Calculated properties

1. ZrTiFeNiSb2 in I212121, #24: r2SCAN+rVV10 formation enthalpy -0.62 eV per atom
2. Zr2IrAl3 in P63/mmc: DFT-r2SCAN bulk elastic modulus 152 GPa
3. Ac6WO12 in R-3, #148, (21-31) facet, against: Si: r2SCAN+rVV10 (remark: about 0.3 eV less on a face of like energy) ionization potential (semilocal DFT) 5.47 eV, electron affinity at the semilocal level 2.05 eV
4. CsLa2PS2 in R-3m, #166: DFT-HSE06 calculated energy band gap 1.20 eV
5. Pt8CuAg13Au2 in Cm, #8: DFT-r2SCAN theoretical density 14.51 g/cm3, signed distance to the hull of all other phases (positive above) 80 meV per atom, E_coh 3.90 eV per atom, total DOS at the Fermi energy 0.30 per eV per atom
6. SiC (silicon carbide) in P63, #173: DFT-r2SCAN electron DOS mass 0.66 mₑ, hole density-of-states effective mass 0.84 mₑ, smallest vertical gap to the next band up among states near the conduction band edge 0.72 eV, smallest principal value of the conduction-band effective mass tensor 0.32 mₑ, m*e along the heaviest axis 0.48 mₑ, splitting between the spin-up and spin-down conduction band minima 0.00 eV [experiment: SiC (phase not stated): electron mass = 0.6 m_e (mean value)]
7. Al4Si13C15PN3 in P3, #143, (0001) facet: DFT-r2SCAN (remark: may be polar) surface energy 3.34 J/m2
8. Ca2Tb2Se5 in P-3m1, #164: r2SCAN+rVV10 (remark: 4f moments left out) total magnetic moment per atom 0.00 μB/atom
9. CoSnGe in F-43m, #216: DFT-r2SCAN theoretical density 8.13 g/cm3, signed distance to the hull of all other phases (positive above) 145 meV per atom, E_coh 3.88 eV per atom, total DOS at the Fermi energy 0.48 per eV per atom
10. TmCuO2 in P63/mmc, #194, point defect Ca(Tm): r2SCAN, against HSE06's band edges (remark: 4f levels left out) acceptor ionization energy 0.56 eV, ionisation energy of the defect's deepest level with respect to the closer band edge 0.56 eV
11. Ba2ThO4 in Pbam, #55, (010) facet: DFT-r2SCAN Ead (intact H2, r2SCAN) -0.12 eV
12. Ag16Cd7GaMoSi7Te8Se24 in Cm, #8: r2SCAN+rVV10 (remark: the magnetic order is undecided) total magnetic moment per atom 0.00 μB/atom
13. Cd2Pd(BF4)2F6 in P-3, #147, (0001) facet: HSE06, as a correction to r2SCAN+rVV10 IP (HSE06) 12.00 eV, electron affinity χ of the lowest-energy surface calculated with HSE06 7.62 eV
14. Zr4Ti3Ge2C6 in P63/mmc, #194, (0001) facet: DFT-PBEsol surface energy 1.39 J/m2
15. Cu3TaPdTe4 in P-43m, #215: r2SCAN+rVV10 bulk elastic modulus 74 GPa
16. half-Heusler ScRhTe, (210) facet: DFT-r2SCAN surface energy 1.21 J/m2